Computed values

Task: estimate the transition-state theory on ωB97M-V//r2SCAN+rVV10 result for the reaction O-H* + APTES → O-Si(OEt)2(C3H8N)* + EtOH (APTES = (3-aminopropyl)triethoxysilane) on a-Al2O3 slab with 7.2 surface OH per nm² (10 Pa gas pressure, 1.11 nm² cell) (remark: not checked against measurements; one patch of a glass that a learned potential made; the slab has a lower form).
Answer: k_B T² d ln k_des/dT for the gaseous product at 250 °C 0.90 eV and log10 k in s⁻¹ for the product desorption step at 250 °C 8.5

Q: What does LDA give for NaCl-type AlN with Sc substituting 25% of the cations (σ = 0, single SQS configuration, Al36Sc12N48) (remark: the same calculation in r2SCAN+rVV10 missed its lab check)?
A: The energy above the wurtzite phase is -2.6 meV per formula unit.

Q: What does r²SCAN give for a Zn atom (neighbours O at 1.93, 1.94, 1.95 and 2.03 Å; nearest metal Ga at 3.10 Å) in amorphous mixed oxide of indium, gallium and zinc in the atomic proportions 1:2:1 (pristine structure from quench run 3) (remark: not checked against measurements; a learned potential made the glass)?
A: The initial-state zinc 1s core-electron binding energy minus its mean value in the film without defects is -0.42 eV.

Task: estimate the r²SCAN result for an Os atom occupying a Ga lattice site in IGZO in #10 (no cation disorder, lowest-energy defect geometry at each charge) (remark: the spin is unsure; not checked against measurements).
Answer: lowest principal elastic dipole moment at charge +1 and E_F = E_v (positive sign: defect expands the lattice) 5.7 eV, intermediate principal value of the elastic dipole tensor (positive = expansive) for charge state +1, Fermi level at the VBM 5.8 eV and P_max(q = +1, E_F = E_VBM), largest eigenvalue of the elastic dipole tensor (positive = expansion) 10.4 eV

Q: What does transition-state theory on r2SCAN+rVV10 give for dichlorobis(cyclopentadienyl)hafnium adsorbed on bare ruthenium(0001) (10 Pa gas pressure, 1.01 nm² cell)?
A: The log10 θ_eq of the intact molecule at 250 °C, neglecting reactions is 0.0.

Q: What does HISS give for a-HfO2/a-InGa3Zn2O8 interface with a nearby oxygen vacancy (2.5 Å into the amorphous InGa3Zn2O8 from interface 1, total charge +1, reaction: H in the O vacancy → the vacancy + H on a nearby anion) (remark: one path at one site in one model; not checked against measurements)?
A: The energy barrier from the initial state to the transition state is 1.00 eV, the back-reaction barrier, E_b,rev is 0.87 eV and the E_FS − E_IS is 0.13 eV.

Task: estimate the ωB97X-D3(BJ) result for gaseous B(vinyl)3 (name: trivinylborane).
Answer: zero-point energy correction 3.633 eV

Task: estimate the rev-vdW-DF2 result for one W atom on free-standing monolayer 1H-NbS2 with one S vacancy in the upper face (at the transition state for passing through).
Answer: energy penalty for distorting the sheet 4.00 eV

Q: What does ωB97M-V/SMD//B3LYP-D4 with no outer waters and a literature proton hydration energy give for the aqueous half-reaction [MnF(H2O)5]²⁺ + e⁻ ⇌ [MnF(H2O)5]⁺ (remark: this method missed its lab check; the method's mean absolute error on like measurements is 0.49 V)?
A: The standard electrode potential vs SHE is 1.73 V.

Q: What does PBEsol ΔSCF on r2SCAN geometries give for In on Sn's site next to Sb on Sn's site in rutile SnO2 in P42/mnm (charge 0, atom: Sb with 6 O at 1.96 to 2.01 Å, part of the defect) (remark: such values missed their lab check, which had only other elements)?
A: The Sb 3d XPS chemical shift vs. Sb on the Sn site (q = +1) is -0.48 eV.

Q: What does G₀W₀@r2SCAN + r2SCAN relaxation energies give for a N atom occupying a F lattice site in rutile magnesium fluoride (remark: the host's gap may be too narrow; not converged with the cell's size; not checked against measurements)?
A: The double acceptor level (2−/−) above E_v is 10.53 eV.

Q: What does r²SCAN give for a Zn atom occupying a C lattice site in 3C-silicon carbide in #216 (q = +4, Zn displaced from the lattice site on relaxation, similar to a vacancy–interstitial complex)?
A: The zinc–carbon separation (3 closest C atoms neighbouring Zn or its initial position) is 2.15 Å, the Zn–C stretching force constant for the 3 nearest C atoms among the neighbors of Zn and of its initial site is 3.7 eV/Å², the zinc–silicon separation (3 closest Si atoms neighbouring Zn or its initial position) is 2.27 Å, the Zn–Si stretching force constant for the 3 nearest Si atoms among the neighbors of Zn and of its initial site is 8.1 eV/Å², the d(Zn–Si) for the 4th closest Si atom among the neighbours of Zn and of its initial site is 3.41 Å and the longitudinal spring constant between zinc and its 4th nearest silicon atom among the neighbors of its relaxed and initial positions is -0.2 eV/Å².

Q: What does scalar-relativistic r2SCAN give for a free pair of neutral helium and antimony atoms (for the lowest state found, signed by the polarity of the antimony end)?
A: The dipole moment with the atoms 2.4 Å apart is -0.74 D, the dipole moment with the atoms 2.6 Å apart is -0.52 D, the dipole moment with the atoms 2.8 Å apart is -0.36 D, the dipole moment with the atoms 3 Å apart is -0.25 D and the dipole moment with the atoms 3.25 Å apart is -0.15 D.

Task: estimate the LAK result for CaZnGe in #194 (after r2SCAN structural relaxation) (remark: its Fermi surface is small, so slight doping could change this greatly).
Answer: G/A (ballistic) across (0001) 0.0413 ×10¹⁵ S/m², G/A (ballistic) across (10-10) 0.0428 ×10¹⁵ S/m², G/A (ballistic) across (11-20) 0.0430 ×10¹⁵ S/m² and G/A (ballistic) across (10-11) 0.0433 ×10¹⁵ S/m²

Task: estimate the r2SCAN on HSE06 geometries result for a C atom occupying an O lattice site in wurtzite zinc oxide (charge -1, spin 1/2, about C1 symmetry, nucleus: Zn with 1 C at 1.97 Å and 3 O at 2.00 to 2.04 Å, 1.97 Å from the atom with the most spin) (remark: the isotropic part lacks core polarization).
Answer: a_iso(⁶⁷Zn) 45.7 MHz and Zn-67 anisotropic HFCC A_dip (A∥ = A_iso + 2A_dip) 6.36 MHz

Task: estimate the HSE06 (relaxed in HSE06) result for amorphous indium gallium oxide (In:Ga = 1:5 in atomic ratio) with interstitial hydrogen (180-atom cell, configuration 6, Fermi energy at the conduction band edge, ½H2 reference) (remark: a learned potential made the glass; not checked against measurements).
Answer: formation energy at the most stable site in charge state +1 -0.73 eV and formation energy at the most stable site in charge state -1 (hydride only at charge -1) 0.59 eV